DFT results

Compound	Symmetry	Case	Theory	Result
Ag7Ni3	C2/m, no. 12	-	r²SCAN	mean distance between the Ni site and its first-shell neighbors 2.655 Å
Ca3W2N6	I4/mmm, no. 139	-	HSE	average DOS within approximately ±0.4 eV of the Fermi level 0.049 states/eV per atom
Ba4Zr3O10	I4/mmm	at 4 GPa	SCAN	calculated band gap E_g 3.8 eV
ZrO2	P42/nmc	-	TASK	average electron effective mass 0.86 m0